Computed values

Na2FeH4 in Fmmm, spins parallel by PBEsol+SOC -> net magnetic moment μ 0.14 μ_B/atom
Pb3SnS2Se2 in Pmm2 by PBEsol -> average volume per atom 26.5 Å3/atom
Ni4CuIn in F-43m by r2SCAN -> formation energy 0.05 eV per atom
ICl3 in P-1, 1 GPa by LDA -> harmonic average of the effective mass of holes over crystal directions 2.030 m_0
Hf2PtS2Se4 in Cm, -2% uniaxial strain along [001] by rev-vdW-DF2 (remark: doubtful) -> harmonic average of the effective mass of holes over crystal directions 0.410 m_0
Ba2PdO2F2 in I4/mmm by AM05+U -> D(E) averaged from about 0.2 eV below to about 0.2 eV above EF 0.548 states/eV per atom
Ti2Ta2Ru2Co3Ni3 in P1 by r2SCAN+rVV10 (remark: doubtful: it includes the strain energy of another functional's geometry) -> E − E(R3m ordering) -5.681 meV atom⁻¹
ordered Mn2Ga0.5Al0.5N in P-6m2 by HSE06 -> maximum local spin moment 3.239 μB
C20H28F2O4 in P21/c by HSE06+D3(BJ) -> average volume per atom 8.6 Å3/atom
C3H5As3O8 in Cmc2_1 by SevenNet-l3i5+D3(BJ) (machine-learned potential) (remark: doubtful: the cell is unstable against strain in DFT) -> bulk modulus B 31 GPa
LiSeAsO in Cm by optPBE-vdW -> computed minimum direct band gap 1.008 eV
Ti2CuAl in P2_1/m, +2.4% [100] uniaxial strain, lateral dimensions fixed by PBEsol -> D(E) averaged from about 0.2 eV below to about 0.2 eV above EF 0.761 states/eV per atom, strain-induced change in total energy 3.892 meV atom⁻¹, uniaxial stress (tension positive) 4.233 GPa
Ga5N2P2As in Imm2, uniaxial [010] strain of +2% by evGW@r2SCAN -> computed band gap Eg 1.58 eV
ZrSe3 in P21/m, +1.6% uniaxial strain along [001], other dimensions held by r2SCAN+D3(BJ) -> strain-induced change in total energy 0.770 meV atom⁻¹, uniaxial stress (tension positive) 0.687 GPa
orthorhombic BaSi2, 6 GPa by rMS-RPBEl -> computed band gap Eg 0.74 eV [expt.: BaSi2 (Pnma) at ambient pressure: band gap 1.3 eV]
Zr2RuGe2 in P4/mbm by HSEsol -> computed band gap Eg 0.00 eV
C6N6O3 in P2_1, 6 GPa by r2SCAN+D4 (remark: doubtful) -> harmonic average of the effective mass of holes over crystal directions 2.927 m_0
La6GdSe8 in Fm-3m by PBEsol+SOC -> net magnetic moment μ 0.45 μ_B/atom
Ir3Cu2Zn3 in Immm by PBEsol -> D(E) averaged from about 0.2 eV below to about 0.2 eV above EF 0.681 states/eV per atom
Cr2Mn4Al3 in P-3m1 by SCAN -> D(E) averaged from about 0.2 eV below to about 0.2 eV above EF 0.433 states/eV per atom
TiPdNi4 in F-43m by r2SCAN -> D(E) averaged from about 0.2 eV below to about 0.2 eV above EF 0.959 states/eV per atom
Sc3AlO in Pm-3m by MACE-MPA-0 (machine-learned potential) -> min. optical phonon freq. at Γ (imag. as negative) 147.6 1/cm
HfSiC2 in Pmc21 by r2SCAN50 -> computed minimum direct band gap 3.498 eV
CdGa4As4Se in R3m by PET-OMAD-S (machine-learned potential) -> average volume per atom 23.7 Å3/atom
Nb5Cu2 in I4/mmm by MACE-MPA-0 (machine-learned potential) -> bulk modulus B 173 GPa
chalcopyrite CuGaS2, uniaxial [100] strain of +0.75% by LDA -> CBM effective mass 0.15 m_0 [expt.: unstrained CuGaS2 (I-42d): electron mass 0.13 m_e (phase-shift-difference)]
Al4B2N2As3P in P1, 15 GPa by r2SCAN -> computed minimum direct band gap 0.266 eV
Mn2Fe3In4 in P-3m1, 12 GPa by rVV10 -> D(E) averaged from about 0.2 eV below to about 0.2 eV above EF 0.632 states/eV per atom, spin polarisation in the vicinity of the Fermi level -17.45 %, maximum local spin moment 2.955 μB
ordered Sr0.5Ca0.5F2 in P4/mmm, -2% (001) biaxial strain by r2SCAN -> average volume per atom 14.4 Å3/atom
RuAg2Cu3 in P3m1, +2.4% biaxial strain in the (0001) plane by PBEsol+DMFT -> long-time d-shell moment in the paramagnet (maximum over sites) 0.495 μB, instantaneous d-shell moment (maximum over sites) 1.599 μB, quasiparticle mass enhancement 1.374
CaTl2Se2O8 in R-3m by SOGGA -> CBM effective mass 0.58 m_0
RhCoHgAl in F-43m, fixed RhCoZnAl cell by r2SCAN -> bulk modulus B 337 GPa